Computed values

Task: estimate the DFT (PBEsol) result for Pt<sub>3</sub>Ag<sub>2</sub>IrMo<sub>2</sub> [Pmm2].
Answer: Debye temperature derived from elastic moduli 304.1 K